First-principles data

MoTc6C [R-3, #148] | r2SCAN | compression modulus 312 GPa
FeCo2Si6 [P-3m1], double counting: fixed, kelvin: 600, wavelength: 555 | r2SCAN+DMFT at 600 K with a fixed double counting | theoretical paramagnetic-state gap in the dynamical mean-field theory calculation of optical properties 0.0 eV | DMFT reflectance at 555 nm 32 % | light transmittance τ_v (metal film, thickness 10 nm, DMFT) 54 %
LiGaSi2SeS [P-3m1] | r2SCAN+rVV10 | volume per atom 21 Å^3/atom
In4P2Te3 [Imm2] | HSE06 | theoretical band gap 0.5 eV
Na2AgAl3Se6 [C2/c, #15] | r2SCAN | volume per atom 25 Å^3/atom
YTiO3 [Pnma, #62] | r2SCAN+U | ρ_calc 4.29 g/cm³ | energy above the convex hull of competing phases 62 meV/atom
Hf3TaC4 [R-3m, #166] | G₀W₀@r2SCAN | G0W0 quasiparticle lifetime of electrons 2 eV above the Fermi level 11.6 fs | G0W0 electron inelastic mean free path at 2 eV 8.0 nm | G0W0 electron inelastic mean free path at 5 eV 2.1 nm | hot-hole lifetime at 2 eV (G0W0) 17.1 fs | hole IMFP at 2 eV (G0W0) 9.8 nm
LiAlS2 (lithium aluminum disulfide) [P-4m2, #115] | r2SCAN | ρ_calc 2.09 g/cm³ | energy above the convex hull of competing phases 25 meV/atom | E_coh per atom 4.22 eV per atom
SrAc2H4S2 [I4/mmm, #139] | G₀W₀@r2SCAN | onset energy of fast electron-initiated impact ionization (G0W0) 7.7 eV | theoretical G0W0 band gap used for the impact ionization rates 2.90 eV | G0W0 onset of fast hole-initiated impact ionisation 11.0 eV | hot-electron lifetime 15 eV above the conduction band edge (G0W0) 0.65 fs
Mg5HgSi (113) [P4/mmm, #123] | r2SCAN | surface energy 0.7 J m⁻²
Hf5Te4 (110) [I4/m, #87] | r2SCAN | surface energy 0.5 J m⁻²
Sc4NbV3Ir8Sb8 [P-4, #81] | r2SCAN | formation energy per atom -0.8 eV per atom